According to r2SCAN, germanium dioxide (space group P-3m1) has an enthalpy of formation of -1.6 eV atom⁻¹. In the lab, GeO2 (phase not stated) shows a formation enthalpy of -580 kJ/mol (298 K).

At the r2SCAN level, ScMn2B2 (space group I4/mmm) shows an enthalpy of formation of -0.5 eV atom⁻¹.